Q: What does HSE06 give for a sheet of As2SeS2?
A: The ionisation energy is 6.37 eV.

Task: estimate the PBE result for the (11-20) surface plane of indium aluminum nitride (InAlN2) (R3m) (6.7 Å thick film).
Answer: ionisation energy 5.26 eV

Task: estimate the PBE result for a (110) film of scandium aluminum nitride (ScAlN2) (around 8 Å thick, {100} surface in the parent cubic setting, substitutional Y on the outermost Sc sites).
Answer: ionisation energy 1.80 eV

Q: What does PBEsol+D3 give for a sheet of bismuth telluride (Bi2Te3) (R-3m) (2-layer slab)?
A: The ionisation energy is 5.04 eV.
As measured, Bi2Te3 (R-3m) has an ionisation energy of 5.3 eV (photoemission threshold).

Task: estimate the r²SCAN result for a sheet of CdCl2-type MnCl2 (3-layer slab) (remark: not the ground state).
Answer: ionisation energy 6.85 eV

Task: estimate the PBE result for the (001) surface of diamond cubic Si (Fd-3m) (12.2 Å film, hydrogen-capped).
Answer: ionisation energy 5.00 eV

Task: estimate the LDA result for a (0001) film of AlN (about 15 Å thick, with In for the outermost Al).
Answer: ionisation energy 2.97 eV

Q: What does LDA give for the (110) surface of zinc-blende HfC (F-43m) (14.1 Å film)?
A: The ionisation energy is 3.06 eV.

Q: What does PBE give for a (11-20) film of cadmium zinc sulfide (CdZnS2) (about 8 Å thick, orientation given in the ordered crystal's axes, with tellurium in place of the outermost sulfur)?
A: The ionisation energy is 5.81 eV.

Task: estimate the PBEsol result for a sheet of Bi2InSbTe6 (remark: doubtful).
Answer: ionisation energy 5.29 eV

Q: What does PBEsol give for the (11-20) surface plane of Sn2GeSeTe2 (P3m1) (6.4 Å thick film)?
A: The ionisation energy is 4.53 eV.

Task: estimate the optB88-vdW result for a sheet of In3GaSe4 (Pm) (1 layer) (remark: doubtful).
Answer: ionisation energy 6.21 eV

Task: estimate the PBE result for the (001) surface plane of zinc tin oxide (ZnSnO3) (C2/m) (7.7 Å thick film).
Answer: ionisation energy 7.68 eV

Q: What does rSCAN give for the (100) surface plane of rutile GeO2 (P4_2/mnm) (11.1 Å thick film)?
A: The ionisation energy is 8.91 eV.

Q: What does HSE06 give for the (110) surface of rock-salt CsCl (Fm-3m) (14.6 Å film)?
A: The ionisation energy is 6.45 eV.
In the lab, CsCl (Pm-3m) shows an ionisation energy of 7.71 eV (photoelectric threshold).

Task: estimate the r2SCAN+D4 result for a sheet of orthorhombic Bi2Se3 (2-layer slab).
Answer: ionisation energy 5.50 eV